DFT results

Formula	Symmetry	Case	Method	Remark	Substitution energy [eV]
SnSb2Te4	R-3m	point defect Na_{Sb}, substituted fraction x = 1/8	MACE-MPA-0 (machine-learned potential)	doubtful: it includes the strain energy of another functional's geometry	-1.02
LaZnSn	P63/mmc	Hf substituting for La (site 1 of 2), 1 in 12	rev-vdW-DF2	doubtful: it includes the strain energy of another functional's geometry	2.40